- CrRh4CoAl2 in P4/mmm: DFT-PBEsol heat of formation -0.47 eV per atom
- C4H5N3O2 in P1, under 2 GPa pressure: sX-LDA calculated minimum direct band gap 2.604 eV
- NiPtRu4 in Cm, Cm ordering, 38% unlike pairs: optPBE-vdW (remark: doubtful: it includes the strain energy of another functional's geometry) heat of formation 0.10 eV per atom
- hexagonal SnMn3: DFT-PBEsol heat of formation 0.11 eV per atom